Relaxed structures from a DFT study of SiH2I adsorbed on Si-terminated C54-TiSi2(111) precovered with 15.4 F per nm²

They can include metastable forms and reference structures, such as a clean host or a free molecule. Learned potentials proposed many of the starting structures, and made any amorphous part.

A slab (F21H2ISi49Ti24), relaxed in rev-vdW-DF2 with the first 30 atoms held:
97
Lattice="11.8869 0 0 -3.2621 11.4608 0 0 0 25" pbc="T T F"
Si 0.07 2.651 6
Si 6.014 2.651 6
Si 2.945 6.471 6
Si 8.889 6.471 6
Si -0.123 10.292 6
Si 5.82 10.292 6
Si 3.042 1.896 6.934
Si 8.986 1.896 6.934
Si -0.026 5.716 6.934
Si 5.917 5.716 6.934
Si 2.849 9.536 6.934
Si 8.792 9.536 6.934
Ti 5.072 0.384 7.256
Ti 11.016 0.384 7.256
Ti 2.004 4.204 7.256
Ti 7.947 4.204 7.256
Ti -1.065 8.024 7.256
Ti 4.879 8.024 7.256
Ti -0.968 3.448 8.19
Ti 4.975 3.448 8.19
Ti 1.907 7.269 8.19
Ti 7.85 7.269 8.19
Ti -1.162 11.089 8.19
Ti 4.782 11.089 8.19
Si 1.062 1.936 8.512
Si 7.005 1.936 8.512
Si 3.937 5.757 8.512
Si 9.88 5.757 8.512
Si 0.868 9.577 8.512
Si 6.812 9.577 8.512
Si 3.982 1.162 9.405
Si 9.956 1.187 9.44
Si 0.94 5.015 9.429
Si 6.895 5.061 9.408
Si 3.824 8.815 9.425
Si -2.077 8.851 9.424
Si 2.861 3.433 9.633
Si 8.821 3.462 9.702
Si -0.157 7.256 9.654
Si 5.825 7.312 9.723
Si 2.698 11.095 9.692
Si 8.661 11.082 9.707
Si 8.776 6.493 10.648
Si 5.969 2.69 10.68
Si 2.929 6.505 10.692
Si -0.207 10.275 10.736
Si 5.727 10.31 10.732
Si -0.06 2.631 10.784
Ti 7.795 8.864 10.937
Ti 1.964 1.112 10.989
Ti 7.928 1.166 11.007
Ti -1.111 4.938 10.959
Ti 4.899 4.955 10.956
Ti 1.849 8.787 11.014
Si 3.849 2.7 11.833
Ti 4.88 0.318 11.946
Ti 1.883 4.196 11.884
Ti 7.664 4.401 11.867
Si 0.837 6.43 11.949
Ti -1.128 7.996 11.861
Ti 10.841 0.282 11.958
Ti 4.871 7.867 11.977
Si 9.749 2.701 12.126
Si 3.796 10.338 12.134
Si -2.102 10.33 12.332
F 6.045 5.691 12.425
Si 8.032 8.595 13.241
Si 7.101 1.791 13.327
Si 1.382 1.634 13.404
Si 10.228 5.371 13.396
F 6.834 3.415 13.646
F 3.933 6.825 13.592
F 1.981 8.661 13.611
F 0.783 10.781 13.641
F 1.054 3.285 13.665
F 8.565 5.268 13.708
F -1.655 7.047 13.729
Si 0.386 9.123 13.673
F -0.164 1.104 13.827
F 5.528 1.317 13.756
F 9.849 2.805 13.782
Si 2.956 5.468 13.908
F -1.905 10.503 14.006
F 6.341 11.007 13.992
F 5.497 8.634 14.157
Si 4.924 10.193 14.152
F 2.244 1.418 14.732
F 7.785 1.35 14.718
F 4.006 4.592 14.758
F -0.987 4.955 14.783
F 1.995 6.084 15.039
F 0.066 8.914 15.223
Si 8.279 8.312 15.625
F 4.355 10.315 15.62
H 7.275 7.253 15.938
H -2.236 7.876 15.973
I 7.788 10.315 16.943

A slab (F21H2ISi49Ti24), relaxed in rev-vdW-DF2 with the first 30 atoms held:
97
Lattice="11.8869 0 0 -3.2621 11.4608 0 0 0 25" pbc="T T F"
Si 0.07 2.651 6
Si 6.014 2.651 6
Si 2.945 6.471 6
Si 8.889 6.471 6
Si -0.123 10.292 6
Si 5.82 10.292 6
Si 3.042 1.896 6.934
Si 8.986 1.896 6.934
Si -0.026 5.716 6.934
Si 5.917 5.716 6.934
Si 2.849 9.536 6.934
Si 8.792 9.536 6.934
Ti 5.072 0.384 7.256
Ti 11.016 0.384 7.256
Ti 2.004 4.204 7.256
Ti 7.947 4.204 7.256
Ti -1.065 8.024 7.256
Ti 4.879 8.024 7.256
Ti -0.968 3.448 8.19
Ti 4.975 3.448 8.19
Ti 1.907 7.269 8.19
Ti 7.85 7.269 8.19
Ti -1.162 11.089 8.19
Ti 4.782 11.089 8.19
Si 1.062 1.936 8.512
Si 7.005 1.936 8.512
Si 3.937 5.757 8.512
Si 9.88 5.757 8.512
Si 0.868 9.577 8.512
Si 6.812 9.577 8.512
Si 3.998 1.155 9.417
Si 9.96 1.203 9.412
Si 0.955 5.02 9.426
Si 6.885 5.058 9.427
Si -2.123 8.82 9.417
Si 3.827 8.844 9.427
Si 2.865 3.418 9.645
Si 8.82 3.455 9.68
Si -0.165 7.271 9.653
Si 2.706 11.087 9.695
Si 8.644 11.097 9.693
Si 5.811 7.312 9.772
Si 5.784 10.343 10.645
Si 5.953 2.633 10.667
Si 2.934 6.506 10.688
Si 8.706 6.458 10.681
Si -0.196 10.277 10.749
Si -0.018 2.662 10.783
Ti -1.109 4.962 10.931
Ti 1.972 1.104 10.962
Ti 7.963 1.178 10.997
Ti 4.883 4.901 10.969
Ti 1.857 8.79 11.017
Ti 7.793 8.826 10.996
Si 3.852 2.661 11.855
Ti 1.92 4.222 11.896
Ti 7.674 4.281 11.861
Si 0.823 6.44 11.931
Ti -1.186 7.945 11.897
Ti 4.891 0.3 11.964
Ti 10.829 0.323 11.963
Ti 4.831 8.091 12.038
Si 3.829 10.399 11.992
Si 9.827 2.766 12.103
Si -2.182 10.321 12.196
F 6.032 5.414 12.478
Si 7.19 7.792 13.132
Si 10.253 5.434 13.348
Si 1.44 1.594 13.383
Si 7.19 1.675 13.399
F 1.969 8.688 13.421
F 6.869 3.303 13.646
F 4.002 6.935 13.604
F 0.723 10.757 13.622
F 6.372 11.177 13.581
F 1.171 3.249 13.685
F 8.636 5.109 13.698
F -1.818 7.093 13.727
Si 0.36 9.092 13.655
F -0.09 1.076 13.831
F 5.613 1.19 13.79
F 9.967 2.76 13.752
Si 2.964 5.586 13.899
F -2.065 10.264 13.863
Si 5.644 9.72 14.082
F 2.307 1.279 14.686
F -0.851 5.019 14.671
F 7.887 1.33 14.79
F 3.97 4.699 14.789
F 2.011 6.263 15
F 4.398 10.088 15.021
H 6.613 5.256 15.142
F 0.162 8.863 15.217
F 6.803 9.504 15.208
Si 6.822 6.713 15.29
H 5.581 7.328 15.839
I 8.67 7.112 16.84

A slab (F21H2ISi49Ti24), relaxed in rev-vdW-DF2 with the first 30 atoms held:
97
Lattice="11.8869 0 0 -3.2621 11.4608 0 0 0 25" pbc="T T F"
Si 0.07 2.651 6
Si 6.014 2.651 6
Si 2.945 6.471 6
Si 8.889 6.471 6
Si -0.123 10.292 6
Si 5.82 10.292 6
Si 3.042 1.896 6.934
Si 8.986 1.896 6.934
Si -0.026 5.716 6.934
Si 5.917 5.716 6.934
Si 2.849 9.536 6.934
Si 8.792 9.536 6.934
Ti 5.072 0.384 7.256
Ti 11.016 0.384 7.256
Ti 2.004 4.204 7.256
Ti 7.947 4.204 7.256
Ti -1.065 8.024 7.256
Ti 4.879 8.024 7.256
Ti -0.968 3.448 8.19
Ti 4.975 3.448 8.19
Ti 1.907 7.269 8.19
Ti 7.85 7.269 8.19
Ti -1.162 11.089 8.19
Ti 4.782 11.089 8.19
Si 1.062 1.936 8.512
Si 7.005 1.936 8.512
Si 3.937 5.757 8.512
Si 9.88 5.757 8.512
Si 0.868 9.577 8.512
Si 6.812 9.577 8.512
Si 3.966 1.114 9.402
Si 9.975 1.211 9.425
Si 6.913 5.027 9.397
Si 0.876 5.056 9.388
Si -2.145 8.843 9.389
Si 3.821 8.851 9.412
Si 2.78 3.535 9.616
Si 8.637 11.092 9.62
Si 8.872 3.458 9.699
Si -0.213 7.325 9.654
Si 5.736 7.273 9.66
Si 2.712 11.115 9.717
Si 6.09 2.747 10.66
Si 2.907 6.483 10.693
Si 8.854 6.518 10.746
Si -0.218 10.254 10.738
Si 5.701 10.301 10.722
Si 0.018 2.662 10.768
Ti 7.736 8.795 10.871
Ti 1.998 1.078 10.982
Ti 7.973 1.2 11.005
Ti -1.08 4.948 10.983
Ti 4.948 4.993 10.965
Ti 1.853 8.797 11.017
Si 3.937 2.698 11.555
Ti 10.883 0.324 11.826
Ti 7.832 4.191 11.93
Si 0.853 6.516 11.896
Ti 4.863 0.297 11.971
Ti 1.885 4.15 12.024
Si 6.827 6.585 12.033
Ti -1.214 7.993 11.987
Ti 4.673 7.956 11.969
Si -2.343 10.289 11.997
Si 9.926 2.651 12.23
Si 3.828 10.455 12.188
Si 7.131 1.709 13.306
F 2.186 1.031 13.362
Si 10.293 5.388 13.436
F 1.347 5.867 13.393
F -1.709 9.575 13.42
Si 4.537 5.165 13.528
Si 1.488 9.079 13.529
Si 0.556 1.403 13.617
F 0.895 3.07 13.642
F 7.106 6.761 13.649
F 5.524 1.357 13.737
F 6.929 3.342 13.698
F 3.955 6.783 13.668
F -1.903 7.039 13.72
F 0.961 10.682 13.748
F 8.732 4.918 13.793
F 6.602 10.986 13.816
F 10.043 2.698 13.902
F 3.106 4.275 13.87
F 5.61 8.667 13.924
Si 5.164 10.236 14.118
F 0.306 8.299 14.32
F 7.81 1.232 14.694
F 2.642 9.024 14.669
F -0.839 5.07 14.803
F 0.4 1.11 15.179
F 4.952 10.32 15.68
Si 5.183 4.805 15.817
H 5.312 3.331 16.002
H 3.953 5.292 16.513
I 7.107 5.92 16.824

A slab (F21Si48Ti24), relaxed in rev-vdW-DF2 with the first 30 atoms held:
93
Lattice="11.8869 0 0 -3.2621 11.4608 0 0 0 25" pbc="T T F"
Si 0.07 2.651 6
Si 6.014 2.651 6
Si 2.945 6.471 6
Si 8.889 6.471 6
Si -0.123 10.292 6
Si 5.82 10.292 6
Si 3.042 1.896 6.934
Si 8.986 1.896 6.934
Si -0.026 5.716 6.934
Si 5.917 5.716 6.934
Si 2.849 9.536 6.934
Si 8.792 9.536 6.934
Ti 5.072 0.384 7.256
Ti 11.016 0.384 7.256
Ti 2.004 4.204 7.256
Ti 7.947 4.204 7.256
Ti -1.065 8.024 7.256
Ti 4.879 8.024 7.256
Ti -0.968 3.448 8.19
Ti 4.975 3.448 8.19
Ti 1.907 7.269 8.19
Ti 7.85 7.269 8.19
Ti -1.162 11.089 8.19
Ti 4.782 11.089 8.19
Si 1.062 1.936 8.512
Si 7.005 1.936 8.512
Si 3.937 5.757 8.512
Si 9.88 5.757 8.512
Si 0.868 9.577 8.512
Si 6.812 9.577 8.512
Si 4.003 1.162 9.431
Si 9.961 1.209 9.412
Si 0.939 5.022 9.427
Si 6.842 5.006 9.439
Si -2.085 8.839 9.421
Si 3.798 8.857 9.42
Si 5.734 7.3 9.641
Si 2.878 3.454 9.652
Si 8.811 3.478 9.728
Si -0.141 7.264 9.662
Si 2.724 11.095 9.723
Si 8.634 11.089 9.691
Si 5.941 2.577 10.649
Si 5.785 10.342 10.648
Si 2.9 6.473 10.678
Si 8.848 6.553 10.678
Si -0.184 10.29 10.749
Si -0.033 2.677 10.786
Ti 7.806 8.878 10.931
Ti 1.942 1.101 10.953
Ti 7.99 1.174 11.006
Ti -1.111 4.987 10.979
Ti 1.841 8.776 11.016
Ti 4.907 4.887 11.106
Si 3.814 2.596 11.839
Si 6.816 6.746 11.835
Ti 1.902 4.216 11.903
Ti -1.13 7.984 11.889
Ti 4.755 8.038 11.912
Ti 4.923 0.295 11.987
Ti 10.832 0.309 11.972
Ti 7.619 4.216 12.005
Si 0.824 6.435 12
Si 3.873 10.391 12.033
Si 9.844 2.775 12.16
Si -2.146 10.337 12.212
F 5.8 4.551 12.871
Si 1.422 1.613 13.376
Si 10.091 5.573 13.382
Si 7.365 1.434 13.465
F 2 8.72 13.455
F 4.008 6.903 13.597
F 6.757 10.742 13.621
F 0.745 10.783 13.637
F 1.149 3.268 13.685
F -1.981 7.238 13.681
Si 0.391 9.109 13.681
F -0.091 1.087 13.844
F 5.721 1.186 13.796
F 10.017 2.79 13.801
F 8.497 5.242 13.79
F 7.368 3.026 13.917
Si 2.932 5.613 13.921
Si 6.061 9.196 13.876
F -2.033 10.295 13.875
F 7.409 8.472 14.394
F 2.321 1.305 14.657
F -0.987 5.188 14.698
F 8 0.738 14.751
F 3.837 4.691 14.868
F 1.945 6.34 14.96
F 0.173 8.895 15.239
F 5.22 9.417 15.214
